Calculated properties

La2Sb2TeS (P4mm) was studied in r2SCAN+rVV10, where its 3p-projected local density of states at the Fermi level per eV per sulfur atom equals 0.010.
Within DFT (r2SCAN), TiTaMnCo (F-43m) is found to have a 3d-projected local density of states at the Fermi level per eV per titanium atom of 0.49, a 5d-projected local density of states at the Fermi level per eV per tantalum atom of 0.46, a 3d-projected local density of states at the Fermi level per eV per manganese atom of 0.38 and a 3d-projected local density of states at the Fermi level per eV per cobalt atom of 0.30.
La2Mg4NiAg (Amm2) was studied in DFT (r2SCAN), where its 5d-projected local density of states at the Fermi level per eV per lanthanum atom equals 0.98, its 4f-projected local density of states at the Fermi level per eV per lanthanum atom equals 0.080, its 3d-projected local density of states at the Fermi level per eV per nickel atom equals 0.31 and its 4d-projected local density of states at the Fermi level per eV per silver atom equals 0.026.
Within DFT (r2SCAN), Hf4Bi2AsP (P-3m1) is found to have a 5d-projected local density of states at the Fermi level per eV per hafnium atom of 0.44, a 6s-projected local density of states at the Fermi level per eV per bismuth atom of 0.006, a 6p-projected local density of states at the Fermi level per eV per bismuth atom of 0.046, a 4s-projected local density of states at the Fermi level per eV per arsenic atom of 0.001, a 4p-projected local density of states at the Fermi level per eV per arsenic atom of 0.021 and a 3p-projected local density of states at the Fermi level per eV per phosphorus atom of 0.020.
Sc6CuIn5 (Cmmm) was studied in DFT (r2SCAN), where its 3d-projected local density of states at the Fermi level per eV per scandium atom equals 0.75, its 3d-projected local density of states at the Fermi level per eV per copper atom equals 0.13, its 5s-projected local density of states at the Fermi level per eV per indium atom equals 0.008 and its 5p-projected local density of states at the Fermi level per eV per indium atom equals 0.23.
Within DFT (r2SCAN), BaAg2GaS4 (I222) is found to have a 4d-projected local density of states at the Fermi level per eV per silver atom of 0.40, a 5d-projected local density of states at the Fermi level per eV per barium atom of 0.060, a 4s-projected local density of states at the Fermi level per eV per gallium atom of 0.004, a 4p-projected local density of states at the Fermi level per eV per gallium atom of 0.041 and a 3p-projected local density of states at the Fermi level per eV per sulfur atom of 0.57.
Cr2CoIr (Pmm2) was studied in DFT (r2SCAN), where its 3d-projected local density of states at the Fermi level per eV per chromium atom equals 0.60, its 3d-projected local density of states at the Fermi level per eV per cobalt atom equals 0.61 and its 5d-projected local density of states at the Fermi level per eV per iridium atom equals 0.40.
Within r2SCAN+rVV10, ZnGaSb2 (I-42d) is found to have a 3d-projected local density of states at the Fermi level per eV per zinc atom of 0.036, a 4s-projected local density of states at the Fermi level per eV per gallium atom of 0.015, a 4p-projected local density of states at the Fermi level per eV per gallium atom of 0.18, a 5s-projected local density of states at the Fermi level per eV per antimony atom of 0.015 and a 5p-projected local density of states at the Fermi level per eV per antimony atom of 0.87.
YMgRh2 (Fm-3m) was studied in DFT (r2SCAN), where its 4d-projected local density of states at the Fermi level per eV per yttrium atom equals 0.35 and its 4d-projected local density of states at the Fermi level per eV per rhodium atom equals 0.40.
Li2Au (Pnma) was studied in DFT (r2SCAN), where its 5d-projected local density of states at the Fermi level per eV per gold atom equals 0.043.
Within DFT (r2SCAN), Sr8Ag2Zn (Cm) is found to have a 4d-projected local density of states at the Fermi level per eV per strontium atom of 0.67, a 4d-projected local density of states at the Fermi level per eV per silver atom of 0.024 and a 3d-projected local density of states at the Fermi level per eV per zinc atom of 0.004.
Rh2Si (Fm-3m) was studied in DFT (r2SCAN), where its 4d-projected local density of states at the Fermi level per eV per rhodium atom equals 0.62 and its 3p-projected local density of states at the Fermi level per eV per silicon atom equals 0.18.
Within DFT (r2SCAN), SrRhCuIn (R3m) is found to have a 4d-projected local density of states at the Fermi level per eV per strontium atom of 0.37, a 4d-projected local density of states at the Fermi level per eV per rhodium atom of 0.62, a 3d-projected local density of states at the Fermi level per eV per copper atom of 0.11, a 5s-projected local density of states at the Fermi level per eV per indium atom of 0.048 and a 5p-projected local density of states at the Fermi level per eV per indium atom of 0.66.
Pt12In3Sn (P4/mmm) was studied in DFT (r2SCAN), where its 5d-projected local density of states at the Fermi level per eV per platinum atom equals 0.79, its 5s-projected local density of states at the Fermi level per eV per indium atom equals 0.15, its 5p-projected local density of states at the Fermi level per eV per indium atom equals 0.12, its 5s-projected local density of states at the Fermi level per eV per tin atom equals 0.069 and its 5p-projected local density of states at the Fermi level per eV per tin atom equals 0.14.
Ir4CuAl5 (P4/mmm) was studied in DFT (r2SCAN), where its 5d-projected local density of states at the Fermi level per eV per iridium atom equals 0.30, its 3d-projected local density of states at the Fermi level per eV per copper atom equals 0.047 and its 3p-projected local density of states at the Fermi level per eV per aluminum atom equals 0.067.
Rb2CeThS4 (P2/m) was studied in r2SCAN+rVV10, where its 5d-projected local density of states at the Fermi level per eV per cerium atom equals 0.98, its 4f-projected local density of states at the Fermi level per eV per cerium atom equals 1.39, its 6d-projected local density of states at the Fermi level per eV per thorium atom equals 1.42, its 5f-projected local density of states at the Fermi level per eV per thorium atom equals 0.36 and its 3p-projected local density of states at the Fermi level per eV per sulfur atom equals 0.080.
Hf3NiPd2Ga3 (P-6) was studied in DFT (r2SCAN), where its 5d-projected local density of states at the Fermi level per eV per hafnium atom equals 0.32, its 3d-projected local density of states at the Fermi level per eV per nickel atom equals 0.16, its 4d-projected local density of states at the Fermi level per eV per palladium atom equals 0.078, its 4s-projected local density of states at the Fermi level per eV per gallium atom equals 0.008 and its 4p-projected local density of states at the Fermi level per eV per gallium atom equals 0.11.
Pt3In2Sb (Cmcm) was studied in DFT (r2SCAN), where its 5d-projected local density of states at the Fermi level per eV per platinum atom equals 0.23, its 5s-projected local density of states at the Fermi level per eV per indium atom equals 0.074, its 5p-projected local density of states at the Fermi level per eV per indium atom equals 0.37, its 5s-projected local density of states at the Fermi level per eV per antimony atom equals 0.065 and its 5p-projected local density of states at the Fermi level per eV per antimony atom equals 0.42.
SrIrO3 (Cmcm) was studied in DFT (r2SCAN), where its 4d-projected local density of states at the Fermi level per eV per strontium atom equals 0.015, its 5d-projected local density of states at the Fermi level per eV per iridium atom equals 0.80 and its 2p-projected local density of states at the Fermi level per eV per oxygen atom equals 0.17.
CrZn15 (P-6m2) was studied in DFT (r2SCAN), where its 3d-projected local density of states at the Fermi level per eV per chromium atom equals 0.54 and its 3d-projected local density of states at the Fermi level per eV per zinc atom equals 0.006.
Within DFT (r2SCAN), TiTaNiPt (P4mm) is found to have a 3d-projected local density of states at the Fermi level per eV per titanium atom of 0.62, a 5d-projected local density of states at the Fermi level per eV per tantalum atom of 0.45, a 3d-projected local density of states at the Fermi level per eV per nickel atom of 0.36 and a 5d-projected local density of states at the Fermi level per eV per platinum atom of 0.21.
Within DFT (r2SCAN), La6CuAg (I4/mmm) is found to have a 5d-projected local density of states at the Fermi level per eV per lanthanum atom of 0.92, a 4f-projected local density of states at the Fermi level per eV per lanthanum atom of 0.11, a 3d-projected local density of states at the Fermi level per eV per copper atom of 0.091 and a 4d-projected local density of states at the Fermi level per eV per silver atom of 0.056.
Within DFT (r2SCAN), Mn2Pd3Au4 (C2/m) is found to have a 3d-projected local density of states at the Fermi level per eV per manganese atom of 0.18, a 4d-projected local density of states at the Fermi level per eV per palladium atom of 0.23 and a 5d-projected local density of states at the Fermi level per eV per gold atom of 0.069.
Mg5InSn4 (P4/mmm) was studied in DFT (r2SCAN), where its 5s-projected local density of states at the Fermi level per eV per indium atom equals 0.13, its 5p-projected local density of states at the Fermi level per eV per indium atom equals 0.42, its 5s-projected local density of states at the Fermi level per eV per tin atom equals 0.067 and its 5p-projected local density of states at the Fermi level per eV per tin atom equals 0.51.